{"compound": "bare β-Ga2O3(010)", "system": "Zr atom (in Cl3Zr; bonded to 3 Cl, and to 3 O of the surface) of reacted ZrCl4 (split into Cl3Zr (on Ga and O) and Cl (on Ga)), coverage 0.73 per nm²", "method": "HSE06 ΔSCF on r2SCAN+rVV10 geometries", "remark": "its lab check passed, but had no case like this; the surface is metastable, as it has a lower form; its calibration, in a metal, may not carry over; other products may be lower; less sure for a transition metal in a compound", "EB(Zr 3d5/2) (adsorbate-free surface E_vac = 0, calibrated to one experimental line) [eV]": 187.51}
{"compound": "bare anatase TiO2(101)", "system": "Zr atom (bonded to 4 Cl, and to 3 O of the surface) of intact adsorbed ZrCl4, coverage 0.86 per nm²", "method": "HSE06 ΔSCF on r2SCAN+rVV10 geometries", "remark": "its lab check passed, but had no case like this; its calibration, in a metal, may not carry over; less sure for a transition metal in a compound", "EB(Zr 3d5/2) (adsorbate-free surface E_vac = 0, calibrated to one experimental line) [eV]": 187.70}
{"compound": "hydroxylated m-ZrO₂(1̄11) slab with 4.5 bridge-bonded OH per nm² of surface", "system": "surface Zr atom (bonded to 6 O, and to F of the adsorbate; 1.5 Å below the adsorbate-free surface's top heavy atom) beside intact adsorbed ClF3, θ = 0.75 nm⁻²", "method": "PBEsol ΔSCF on r2SCAN+rVV10 geometries", "remark": "its lab check passed, but had no case like this; its calibration, in a metal, may not carry over; at best metastable, as a reacted form is lower; less sure for a transition metal in a compound", "EB(Zr 3d5/2) (adsorbate-free surface E_vac = 0, calibrated to one experimental line) [eV]": 185.75}
{"compound": "pristine AlN(101̄0)", "system": "Zr atom (in C9H17N2Zr; bonded to 2 N and 5 C, and to 2 N and Al of the surface) of reacted ZrCp(NMe2)3 (split into C9H17N2Zr (on Al and N) and C2H6N (on Al)), θ = 0.59 nm⁻²", "method": "HSE06 ΔSCF on r2SCAN+rVV10 geometries", "remark": "its lab check passed, but had no case like this; its calibration, in a metal, may not carry over; other products may be lower; less sure, as electrons probably drifted into a level that the hole pulls down; less sure for a transition metal in a compound", "EB(Zr 3d5/2) (adsorbate-free surface E_vac = 0, calibrated to one experimental line) [eV]": 186.76}
{"compound": "Si(111) with a full monolayer of F, one bound to each top Si atom", "system": "Zr atom (in Cl3Zr; bonded to 3 Cl, and to 2 F of the surface) of reacted ZrCl4 (split into Cl3FZr (with F from the slab, on F) and Cl (on Si)), θ = 0.87 nm⁻²", "method": "r2SCAN ΔSCF on r2SCAN+rVV10 geometries", "remark": "its lab check passed, but had no case like this; an idealized termination; its calibration, in a metal, may not carry over; other products may be lower; less sure, as electrons probably drifted into a level that the hole pulls down; less sure for a transition metal in a compound", "EB(Zr 3d5/2) (adsorbate-free surface E_vac = 0, calibrated to one experimental line) [eV]": 188.77}
{"compound": "SiO₂ (amorphous, 4.1 surface OH per nm²)", "system": "Zr atom (in C6H16N2Zr; bonded to 2 N, and to 2 O of the surface) of the adsorbed product of the step O-H* + O-Zr(NEtMe)3* → (O)2Zr(NEtMe)2* + HNEtMe (earlier: Zr(NEtMe)4 binds at O-H and loses NEtMe as HNEtMe), θ = 0.69 nm⁻²", "method": "HSE06 ΔSCF on r2SCAN+rVV10 geometries", "remark": "its lab check passed, but had no case like this; one small patch, and a learned potential made the glass; the surface is metastable, as it has a lower form; its calibration, in a metal, may not carry over; the product may have lower forms; less sure for a transition metal in a compound", "EB(Zr 3d5/2) (adsorbate-free surface E_vac = 0, calibrated to one experimental line) [eV]": 186.68}